MnNi₃ in Pmmm, #47 by r2SCAN meta-GGA → colour CIELAB (L*) 81, colour CIELAB (a*) 1, colour CIELAB (b*) 0.00, colour CIELAB (C*) 1